DFT results

[r2SCAN] BaPtBi (P-6m2), neutral Pt vacancy, 24-atom cell: mean radial displacement of the defect's first coordination shell (positive outward) = -0.001 Å, largest atomic shift in the host crystal = 0.042 Å
[HSEsol] Bi2 Si1 Ti4 (I4/mcm), (101) face, film thickness 8.9 Å: calculated band-gap energy = 0.00 eV
[PET-OMat-S+D3(BJ) (machine-learned potential)] KP2BiSe6 (P21), neutral Se vacancy (site 2 of 6), 40-atom cell, from the pure elements: E_f = 0.70 eV
[PBEsol] Ti-Ta-Mo compound TiTaMo2 (Cmcm): DOS near EF (about ±0.2 eV) = 1.227 states/eV per atom
[MS-PBEl] YPt2Al (R-3m), (11-20) surface, 6.5 Å film (remark: doubtful: it includes the strain energy of another functional's geometry): surface energy = 1.51 J m⁻²
[PET-OMAD-S (machine-learned potential)] ordered Cd0.5Hg0.5S0.5Te0.5 (R3m), neutral cadmium antisite on the mercury site (Cd_Hg) (next to 3 S and 1 Te), 32-atom supercell, referenced to the pure elements: E_f = -0.73 eV
[HSE06] Al2 As1 Cu1 Se2 (F222): harmonic average of the effective mass of holes over crystal directions = 0.390 m_0
[rVV10] HfSnPt2S8 (hafnium tin platinum sulfide) (P1), neutral sulfur self-interstitial (S_i), 24-atom supercell, referenced to the pure elements: E_f = 1.20 eV
[HSE06] Mn2Fe (C2/m), (001) surface, 11.2 Å film (remark: doubtful: it includes the strain energy of another functional's geometry): surface energy = 3.40 J m⁻²
[PBEsol+D3(BJ)] ordered Cs0.4Li0.6Br (C2/m), (010) face, film thickness 4.3 Å: valence band maximum below the vacuum level = 6.50 eV
[MACE-MPA-0 (machine-learned potential)] Sc-Ir-Cu compound Sc2IrCu (P4/mmm), neutral vacancy on the iridium sublattice (V_Ir), 32-atom supercell, referenced to the pure elements: E_f = 2.30 eV
[r2SCAN] Al2 As2 Ga1 Sb1 (P1), neutral vacancy on the aluminum sublattice (V_Al) (site 3 of 4), 48-atom supercell, referenced to the pure elements (remark: doubtful): E_f = 3.50 eV
[HSE03+SOC] CuInS2 (Pnma), (100) surface, 6.4 Å film: valence band maximum below the vacuum level = 6.35 eV [experiment: CuInS2 (I-42d): ionisation energy 5.05 eV]
[PET-OMat-S (machine-learned potential)] Ta3TiCo12 (Immm): formation energy from the elements = -0.17 eV/atom
[LDA] D022 TiAl3, substitutional copper on the aluminum site (Cu_Al) (site 1 of 2), substituted fraction x = 1/27: DOS near EF (about ±0.4 eV) = 0.548 states/eV per atom
[PBEsol] Zr-Pd compound Zr3Pd4 (R-3), substitutional lithium on the palladium site (Li_Pd) (site 2 of 3), substituted fraction x = 1/16: DOS near EF (about ±0.4 eV) = 0.783 states/eV per atom
[r2SCAN] Ti2Ta2Ru3Cu (R3m): formation energy from the elements = -0.44 eV/atom
[CAM-B3LYP] Cl1 Na3 O4 W1 (P4/nmm), substitutional sulfur on the oxygen site (S_O), substituted fraction x = 1/16: calculated widest band gap in the vicinity of the Fermi level = 7.875 eV, calculated electronic gap between occupied and empty levels = 7.875 eV
[r2SCAN] U-Co compound UCo3 (C2/m), substitutional nickel on the cobalt site (Ni_Co) (site 1 of 3), substituted fraction x = 1/27: substitution energy E_sub = -0.25 eV
[LDA] Ge1 S1 Se1 (Pmm2), free-standing 2D crystal, 3 monolayers (remark: doubtful): workfunction = 4.54 eV
[HISS] B1 Cs1 H4 (F-43m), (001) face, film thickness 3.6 Å: valence band maximum below the vacuum level = 7.68 eV
[PBEsol] BaCuPS4 (I-4), (100) surface, 10.1 Å film: surface energy = 0.20 J m⁻²
[r2SCAN] Mg2Eu (P63/mmc): DOS near EF (about ±0.4 eV) = 1.654 states/eV per atom, spin polarisation of the electronic states near the Fermi level = 60.98 %, maximum atom-resolved spin moment = 7.151 Bohr magnetons
[PET-OMAD-S (machine-learned potential)] Y2PtTe (yttrium platinum telluride) (R3m), (11-20) face, film thickness 6.2 Å: surface energy = 1.03 J m⁻²
[LDA] Fe-Pt compound FePt2 (I41/amd), (001) face, film thickness 11.5 Å: DOS near EF (about ±0.2 eV) = 0.981 states/eV per atom, maximum atom-resolved spin moment = 3.239 Bohr magnetons
[PBEsol] In8N5As3 (P3m1), neutral In vacancy (site 4 of 8), 48-atom cell, from the pure elements: E_f = -0.87 eV
[HSE12] CoAu5, (101) film, about 11 Å thick ({331} on the underlying cubic axes), with Ni for the outermost Au (remark: doubtful): workfunction = 4.44 eV
[HSE06] Al4 B1 Ga1 P6 (P1), substitutional cadmium on the aluminum site (Cd_Al) (site 2 of 4), substituted fraction x = 1/8 (remark: doubtful: it includes the strain energy of another functional's geometry): substitution energy E_sub = 2.32 eV
[rev-vdW-DF2] Hf2Ta2C3 (hafnium tantalum carbide) (C2/m), (001) face, film thickness 10.6 Å: workfunction = 4.16 eV
[HSE06] GdTe3 (gadolinium telluride), substitutional selenium on the tellurium site (Se_Te) (6-fold site) in a sheet, substituted fraction x = 1/24 (remark: doubtful): spin polarisation of the electronic states near the Fermi level = 2.71 %
[r2SCAN] ScZn2Ge (scandium zinc germanide) (P4/mmm): DOS near EF (about ±0.4 eV) = 0.283 states/eV per atom
[MS-B86bl] Ir2Si (iridium silicide) (Pnma), substitutional nickel on the silicon site (Ni_Si), substituted fraction x = 1/8 (remark: doubtful: it includes the strain energy of another functional's geometry): substitution energy E_sub = 1.89 eV